BaSnS3 (P21/c)
functional: derived from HSE06 and from an estimate of the branch point (r2SCAN+rVV10)
EBP − E_CBM (shifted): -1.211 eV

α-GaO(OH) (Pnma)
functional: derived from HSE06 and from an estimate of the branch point (r2SCAN+rVV10)
EBP − E_CBM (shifted): -1.155 eV